{"formula": "YP3O9", "sg": "C2221", "case": "at 300 K", "xc": "r2SCAN", "ω at 50% κph accumulation (100 nm grains) [cm-1]": 74, "ω at 90% κph accumulation (100 nm grains) [cm-1]": 331}
{"formula": "Sm2C3N6", "sg": "C2/m, no. 12", "case": "temp. 600 K", "xc": "r2SCAN", "ω at 90% κph accumulation (100 nm grains) [cm-1]": 245}
{"formula": "RbInSe2O8", "sg": "R-3, no. 148", "case": "temp. 300 K", "xc": "r2SCAN", "ω at 50% κph accumulation (100 nm grains) [cm-1]": 48}
{"formula": "Sr6Al7O16", "sg": "I-43d", "case": "at 300 K", "xc": "r2SCAN", "ω at 50% κph accumulation (100 nm grains) [cm-1]": 51, "ω at 90% κph accumulation (100 nm grains) [cm-1]": 147}
{"formula": "MoVCrO7", "sg": "P-1, no. 2", "case": "temp. 600 K", "xc": "r2SCAN+U", "ω at 50% κph accumulation (100 nm grains) [cm-1]": 95}
{"formula": "Nd2CuS2O14Te2", "sg": "P-1, no. 2", "case": "temp. 300 K", "xc": "r2SCAN", "ω at 90% κph accumulation (100 nm grains) [cm-1]": 246}
{"formula": "cristobalite silicon dioxide", "sg": "P41212, no. 92", "case": "temp. 300 K", "xc": "r2SCAN", "ω at 50% κph accumulation (100 nm grains) [cm-1]": 104, "ω at 90% κph accumulation (100 nm grains) [cm-1]": 417}
{"formula": "huntite (CaMg3C4O12)", "case": "temp. 300 K", "xc": "r2SCAN", "ω at 50% κph accumulation (100 nm grains) [cm-1]": 114, "ω at 90% κph accumulation (100 nm grains) [cm-1]": 248}
{"formula": "BaN", "sg": "C2/m, no. 12", "case": "temp. 300 K", "xc": "r2SCAN+rVV10", "ω at 90% κph accumulation (100 nm grains) [cm-1]": 204}
{"formula": "TiGeO4", "sg": "P21/c", "case": "at 300 K", "xc": "r2SCAN", "ω at 50% κph accumulation (100 nm grains) [cm-1]": 161, "ω at 90% κph accumulation (100 nm grains) [cm-1]": 336}
{"formula": "NASICON-type SrZr4P6O24", "case": "temp. 300 K", "xc": "r2SCAN", "ω at 50% κph accumulation (100 nm grains) [cm-1]": 84, "ω at 90% κph accumulation (100 nm grains) [cm-1]": 285}
{"formula": "CaSn5Te6", "sg": "C2/m", "case": "at 300 K", "xc": "r2SCAN+rVV10", "ω at 50% κph accumulation (100 nm grains) [cm-1]": 47, "ω at 90% κph accumulation (100 nm grains) [cm-1]": 92}